DFT results

Within r2SCAN+rVV10, Sc₂Te₂Se in C2/m is found to have a volume per atom of 27.4 Å3/atom.